Calculated properties

At the rev-vdW-DF2 level, solid La(C9H19N2)(C5Me5)2 (C9H19N2 has SMILES CCC(=NC(C)C)[N-]C(C)C) (hypothetical molecular crystal, P21/c, primitive cell containing 4 f.u., structure prototype: the Y analog) shows a mass density of 1.321 g/cm^3 and a cell edge length parallel to the unique axis of 26.216 Å.

At the RPBE ΔSCF on r2SCAN+rVV10 geometries level, a Cl atom (in Cl3Ta; bonded to Ta, and to Mo of the surface) of reacted TaCl5 (split into Cl3Ta (on Mo) and 2 × Cl (on Mo)) on clean (110) surface of molybdenum (adsorbed at an areal density of 0.89/nm²) (remark: not checked against measurements; other products may be lower) shows a ΔEB(Cl 2p3/2) + Φ(adsorbate-free surface), relative to the average over 5 Cl bonded to Ta in gaseous TaCl₅ of -2.05 eV.

At the r2SCAN on r2SCAN+rVV10 geometries level, an N atom (bonded to H, C and Si, and to Hf of the surface; donating an H bond to O; one of 2 alike) of intact adsorbed SiH2(NHtBu)2 on pristine (1̄11) facet of m-HfO₂ (adsorbed at an areal density of 0.76/nm²) (remark: at best metastable, as a reacted form is lower) shows a Q_Bader of N (ground state) of -1.54 e, a Bader charge on N in the core-hole state, including the charge of the hole of -1.38 e, a number of electrons gained by the adsorbate on core-hole formation from Bader analysis, which overestimates the charge transfer of 0.20 and an initial-state ΔBE(N 1s) range across like atoms (max − min) of 0.34 eV.

According to G0W0@ωB97X-D3(BJ)//ωB97X-D3(BJ), gaseous PF3 (name: phosphorus trifluoride) (remark: not checked against measurements) has an electron binding energy of occupied level 7, numbered downward from the highest with degenerate levels taken together of 22.6 eV, an electron binding energy of occupied level 8, numbered downward from the highest with degenerate levels taken together of 38.4 eV and an electron binding energy of occupied level 9, numbered downward from the highest with degenerate levels taken together of 39.8 eV.

At the B2GP-PLYP-D3(BJ)//ωB97X-D3(BJ) level, vapor-phase Cr(CO)₅(N₂) splitting into neutral Cr(CO)₅ and N₂ fragments (remark: not checked against measurements) shows a BDE at 0 K of 1.10 eV.

At the DFT (PBEsol) level, the band of the rock of NH2 bonded to Ga and Hf (one mode per cell) at the reacting site after the step N-H* + HfCl4 → N-HfCl3* + HCl on GaN(10-10), with one NH2 on each top Ga and one H on each top N (1.0 nm² cell) (remark: not checked against measurements; the product may have lower forms; rough, from few k-points) shows an IR intensity per cell summed over both in-plane directions of 290 km/mol.

At the DFT (PBEsol) level, the band of the antisymmetric N-H stretch of weakly hydrogen-bonded NH2 bonded to Si (one mode per cell) at the reacting site after the step N-H* + HfCl4 → N-HfCl3* + HCl on amorphous Si₃N₄ with 4.3 NH₂/nm² and 4.3 NH/nm² (1.2 nm² per periodic cell) (remark: such values missed their lab check in r2SCAN+rVV10; one small patch, and a learned potential made the glass; the product may have lower forms) shows a wave number (harmonic) of 3474 cm-1.

According to r2SCAN+rVV10, the etch step (*N)(*O)2SiF + H2O(g) → (*N)(*O)SiF(OH) + *OH (H2O breaking the Si-O back bond) on non-crystalline Si₂N₂O with functional groups at areal densities of 1.7 nm⁻² (NH₂), 3.4 nm⁻² (OH) and 3.4 nm⁻² (NH) (at the reacting Si, whose initial neighbours F, O, O and N sit at 1.59, 1.62, 1.62 and 1.70 Å, with cleavage of the 1.62 Å bond, lateral cell area 1.18 nm²) (remark: one patch of a glass that a learned potential made; one site of one small amorphous model; the surface is metastable, as it has a lower form) has a zero-point energy correction to the barrier relative to the adsorbed reactant of -0.11 eV, a ΔZPE (separated reactants → TS) of 0.00 eV and a zero-point vibrational energy (ZPVE) correction to the pre-reaction adsorption energy of 0.11 eV.

According to rev-vdW-DF2, the band of the In-O stretch of OH bonded to In (one mode per cell) at the reacting site after the step In-O-H* + HfCl4 → In-O-HfCl3* + HCl (earlier: InMe3 binds at O-H and loses Me as CH4, then H2O replaces the grafted group's Me with OH, releasing CH4 (twice)) on α-cristobalite SiO2(101) with 4.9 single silanols per nm² (1.6 nm² cell) (remark: the product may have lower forms) has a mean internuclear distance r of the bonds taking part in the stretch of 2.014 Å.

According to PBEsol on HSE06 geometries, N on O's site next to Si on Zr's site in monoclinic ZrO2 [P21/c] (charge +2, spin 1/2, on the O site with 3 Zr at a mean 2.09 Å, about C1 symmetry, nucleus: O with 3 Zr at 2.05 to 2.13 Å, 2.66 Å from the atom with the most spin) has an isotropic hyperfine interaction with the oxygen-17 nucleus of -12.2 MHz, a ¹⁷O anisotropic hfi parameter (A∥ − a)/2 of -3.44 MHz, a ¹⁷O quadrupole coupling constant of -0.94 MHz and a net spin within the atom's Voronoi cell of 0.024 electrons.

According to DFT-LDA, polar orthorhombic (Pca21) Hf0.5Zr0.5O2 with uncompensated vacancies on 1.56% of the O sites (clamped to the polar phase's (111) plane at -2% biaxial strain, in its own lowest orientation, one quasi-random Hf16Zr16O63 cell) (remark: not checked against measurements) has an energy relative to the polar orthorhombic Pca2_1 film of -0.2 meV per formula unit.

At the r2SCAN meta-GGA level, W migration by the interstitial mechanism in Ni3Si [Pm-3m] shows a Bader atomic charge of tungsten in the transition-state configuration of 0.39 e, a local magnetic moment on W in the transition state of 0 μB, a V_rel (saddle point) of 30.0 Å³, a minimum W-Ni distance at the transition state of 2.17 Å and a minimum W-Si distance at the transition state of 2.37 Å.